rev-vdW-DF2 run on adsorbed Si(CH3)2(CHCH2) on Cu(111) finished: nearest surface Cu distance from adsorbate C = 2.21 angstrom, nearest surface Cu distance from adsorbate Si = 2.49 angstrom, C–C bond length in the adsorbate = 1.38 angstrom, longest C-Si bond length in the adsorbate = 1.90 angstrom
RPBE + transition-state theory with r2SCAN vibrations run on PdSi [Pnma], 0.2 at.% excess Si (remark: the same calculation in r2SCAN missed its lab check on diffusion in compounds; a lower path may exist) finished: diffusion activation energy Q of Si along [100] for net transport, not tracer diffusion, at 300 °C = 2.35 eV, log10 of the mass-transport (non-tracer) diffusion coefficient of Si along the a axis in cm²/s at 100 °C = -30.4, log10 of the mass-transport (non-tracer) diffusion coefficient of Si along the a axis in cm²/s at 300 °C = -20.2, log10 of the mass-transport (non-tracer) diffusion coefficient of Si along the a axis in cm²/s at 400 °C = -17.1
rev-vdW-DF2 on r2SCAN+rVV10 geometries run on porous organosilicate glass (SiCOH) with two methyl groups to three Si (modelled as Si27C18O45H54), reaction Si-CH3 + HCl → Si-Cl + CH4 of one molecule with one Si-CH3 bond, at one 1.83 Å bond picked as typical, with the attacked Si bonded to 3 O and 1 C, and the leaving C to 3 H and 1 Si at angles of 110°, 111° and 111° to the bond (remark: the same calculation in r2SCAN+rVV10 missed its lab check on reaction energies; the glass is a bond-switching model) finished: final-state energy relative to the free reactant molecule and pristine glass (by-product in the gas phase, negative if exoergic) = -0.85 eV
r²SCAN run on Cl substituting for Ni at the coincidence interface of NiAl(110) with bcc Ta(110), substituting on the most compressed Ni site, one solute atom per 0.70 nm², matched at 2:3 surface cells, rotated by 0°, Ta strained by 0.1% and 0.1% (remark: not checked against measurements; an idealized interface, with no sites tried inside the Ta) finished: segregation energy relative to a substitutional site in bulk NiAl (negative = favorable segregation) = 0.18 eV
r2SCAN+rVV10 run on one Li atom on suspended graphene containing a single C vacancy (remark: this method missed its lab check) finished: maximum binding energy over all sites, relative to the free atom (positive = bound) = 2.74 eV, saddle-point energy for permeation relative to the free atom = 0.03 eV, most favorable site energy measured from bulk lithium = -1.12 eV, transition-state energy for passing through the sheet, relative to bulk Li = 1.65 eV, relative energy of the deepest site (zero: adatom on pristine sheet) = -1.36 eV, energy difference between the penetration transition state and an adatom on the pristine sheet, positive if the transition state is higher = 1.42 eV
PBEsol ΔSCF on r2SCAN+rVV10 geometries run on AlN(0001) slab with a mixed top termination of 75% Al–NH2 and 25% Al–NH3, surface N atom (bonded to 3 H and Al; donating 2 H bonds to F, donating 2 H bonds to N; level with the adsorbate-free surface's top heavy atom) beside reacted hexafluorobutadiene (split into C4HF5 (with H from the slab, on N) and F (with no bond to the surface)), at a coverage of 1.00/nm² (remark: its lab check passed, but had no case like this; the slab has an unscreened polarization field; the slab's own field lowers the top's lines by roughly 0.55 eV against the substrate's; other products may be lower) finished: N 1s XPS peak position on a binding-energy scale zeroed at the adsorbate-free surface's vacuum level and calibrated with one measured line = 402.43 eV, nitrogen 1s core-electron binding energy shift (ΔCEBE) from the same level in the substrate = 1.58 eV
PBEsol ΔSCF on r2SCAN+rVV10 geometries run on Ge(100)(2×1) with 0.5 ML OH and 0.5 ML H paired on each dimer, with OH confined to one side of the row, surface O atom (bonded to Ge, and to Hf of the adsorbate; level with the adsorbate-free surface's top heavy atom) beside the adsorbed product of the step O-H* + Hf(NEtMe)4 → O-Hf(NEtMe)3* + HNEtMe, at a coverage of 0.78/nm² (remark: its lab check passed, but had no case like this; the product may have lower forms) finished: O 1s XPS peak position on a binding-energy scale zeroed at the adsorbate-free surface's vacuum level and calibrated with one measured line = 534.83 eV
optB88-vdW//rev-vdW-DF2 run on the reaction TaCpN(CO)* → TaCpN* + CO* on N-terminated ε-TaN(10-11) (remark: the same calculation in rev-vdW-DF2 missed its lab check) finished: ETS − EIS, with the adsorbed reactant as initial state = 0.56 eV
r2SCAN+rVV10//rev-vdW-DF2 run on elementary step SiI* + H* → HI* + Si* on NbSi2(10-12) with Si termination (remark: the same calculation in rev-vdW-DF2 missed its lab check; a pose with a barely broken bond is lower; the saddle is mainly another motion than the bond's breaking) finished: E_act vs. separately adsorbed reactants = 2.23 eV
r2SCAN + T-matrix and Boltzmann transport run on cubic BAs [F-43m], Sb on B's site, charge +1, 1 unpaired electron, no free-carrier scattering (remark: this method missed its lab check on dopants that give free carriers; leaves out scattering by the defect's spin or reorientation) finished: lattice thermal conductivity κL (300 K, 1e17 defects/cm³) = 1420 W/m-K, phonon heat conductivity for 1 × 10¹⁸ defects per cubic centimetre at 300 K = 1180 W/m-K, phonon thermal conductivity at 300 K and a defect density of 1 × 10¹⁹ cm⁻³ = 496 W/m-K, phonon thermal conductivity at 300 K and a defect density of 1 × 10²⁰ cm⁻³ = 110 W/m-K
PBEsol + defect scattering theory run on titanium trialuminide [I4/mmm], interstitial nitrogen atom, Strukturbericht D0_22 (remark: not checked against measurements) finished: direction-averaged residual resistivity per atomic percent in the dilute limit = 9.07 μΩ cm per at.%
RPBE run on pristine In–O bond near the a-Al2O3/bixbyite In2O3(001) interface, 0.6 Å into the bixbyite In2O3 from interface 2, total charge 0, reaction: In-O + H2O → In-OH + H-O (remark: one path at one site in one model; not checked against measurements) finished: energy of the transition state relative to the final state = 0.28 eV
scalar-relativistic MP2 run on an isolated pair of neutral C and Sn atoms, lowest electronic state found, spin-unrestricted (remark: unlike r2SCAN's) finished: net unpaired electron count at an internuclear distance of 1.6 Å = 0.00, net unpaired electron count at an internuclear distance of 1.8 Å = 0.00
PBE0-D3(BJ)/SMD//B3LYP-D4 with 12 explicit outer waters run on complexation reaction [MoO2(OH)2(H2O)] + C7H6O3 ⇌ [MoO2(C7H5O3)(OH)(H2O)] + H2O in aqueous medium, ligand, in any protonation state: salicylate (remark: not checked against measurements, and ωB97M-V/SMD's mean absolute error on binding constants is 1.8 log units) finished: log10 equilibrium constant (25 °C) = 4.4
binary-encounter-Bethe (BEB) theory on Hartree-Fock orbitals with an ωB97M-V threshold run on gaseous TaO(NH2)2, name: diamidooxotantalum (remark: not checked against measurements; Hartree-Fock's electronic state may differ from DFT's) finished: σ_max (total electron-impact ionization) = 10.9 Å², incident electron energy at maximum ionization cross section = 80 eV
rev-vdW-DF2//r2SCAN+rVV10 run on W(110) with 3.5 Cl per nm² on its terrace, etch step *WOCl3 + *Cl → WOCl4(g) (the W is an adatom, and takes Cl from the terrace), 1.13 nm² cell (remark: not checked against measurements; its electronic state is in doubt; the initial surface has a lower form) finished: E_rxn to the adsorbed product (lowest-energy configuration found) = 0.76 eV
harmonic transition-state theory on r2SCAN+rVV10//rev-vdW-DF2 run on the reaction Al(N(CH3)2)2(Me-amd)* → Al(N(CH3)2)2* + Me-amd* on Al/Ir-terminated IrAl(110), Me-amd: N,N'-dimethylacetamidinate (remark: the same calculation in rev-vdW-DF2 missed its lab check on barriers) finished: log10 of the forward rate coefficient in s⁻¹ at 200 °C = 8.7, log10 of the forward rate coefficient in s⁻¹ at 300 °C = 9.5, log10 of the forward rate coefficient in s⁻¹ at 400 °C = 10.1, lg(k_rev/s⁻¹) at 300 °C, site-normalised, unit coverages = 4.6, log10 γ at 300 °C, γ = reaction probability per gas-surface collision = 0.0
r²SCAN run on LaI2 [I4/mmm] (remark: without dispersion, so weakly bound layers or chains may lie too far apart) finished: a = 3.959 angstrom, lattice constant c = 14.639 angstrom; vs measured: a = 3.922, c = 13.97 Å (MoSi2 type)
r2SCAN with HSE06 band edges run on ferroelectric LiTaO3 [R3c], Ru on Ta's site finished: ZPL energy for hole capture by the -1 charge state = 3.10 eV, E_rel (h⁺ capture at q = -1) = 0.81 eV, mean energy of the phonons coupled to hole capture by a centre of charge -1 = 88 meV, lower-bound Huang-Rhys factor for capture of a hole by the defect with charge -1 = 9.1, classical activation barrier to radiationless hole capture at a centre of charge -1 = 1.63 eV, full width at half maximum of the emission band at 300 K for hole capture at charge -1 = 0.65 eV
optB88-vdW//rev-vdW-DF2 run on decomposition of surface-bound CoHCl to surface-bound CoCl and hydrogen adatom on Co(0001) (remark: the same calculation in rev-vdW-DF2 missed its lab check) finished: ETS − EIS, with the adsorbed reactant as initial state = 0.21 eV
r²SCAN run on amorphous In-Ga-O with In:Ga = 1:2, O atom (bonded to 1 In and 2 Ga; 3.13 Å from the defect) at an O vacancy (charge 0; the missing O was bonded to 1 In and 2 Ga; nearest metals Ga at 1.4 Å, Ga at 2.0 Å, In at 2.1 Å, Ga at 3.4 Å and Ga at 3.4 Å) (remark: such values missed their lab check; a learned potential made the glass) finished: oxygen-17 quadrupolar coupling C_Q = 5.83 MHz, asymmetry parameter η of the electric field gradient tensor = 0.12
CCSD(T)//ωB97X-D3(BJ) run on gas-phase dissociative ionization e⁻ + AlMe(NEtMe) → Al(NEtMe) + CH3⁺ + 2 e⁻ (remark: not checked against measurements) finished: 0 K thermochemical threshold energy = 11.44 eV
HISS run on monoclinic ZrO2 [P21/c], Rh on Zr's site, net spin 0 μB at charge -1 and 1 μB at charge -2 (remark: one charge is never the lowest (negative U); the host also self-traps holes; such values missed their lab check) finished: full width at half maximum of the emission band at 0 K for hole capture at charge -2 = 0.61 eV
optB88-vdW//r2SCAN+rVV10 run on clean (100) surface of TiN, reaction [C4H9S]* + Mo(C6H6)2 → [C4H9S]Mo(C6H6)* + C6H6 at a full inhibitor layer of butanethiol (bound by BuSH → C4H9S* + ½ H2; 5.6 per nm²), less one molecule per cell,, surface cell area 1.78 nm² (remark: not checked against measurements; a structure isn't fully relaxed; other bonds change too; the reference layer relaxed to a lower form) finished: reaction energy from the separated reactants to the separated products = -0.34 eV